Simulation summary

compound & case & functional & remark & binding energy E_b of the carbon 1s level with respect to the vacuum level of the surface without adsorbates (calibrated to one measured line) [eV] \\
\hline
α-cristobalite SiO2(101) surface with 4.9 single silanol groups per nm² & C atom (in C8H19N2OW; bonded to N and 3 C; one of 2 alike) of the adsorbed product of the step O-W(NtBu)2(NMe2)* + H2O → O-W(NtBu)2(OH)* + HNMe2 (earlier: W(NtBu)2(NMe2)2 binds at O-H and loses NMe2 as HNMe2), surface concentration Γ = 0.61 nm⁻² & r²SCAN ΔSCF on r²SCAN+rVV10 geometries & its lab check passed, but had no case like this; the product may have lower forms & 291.15 \\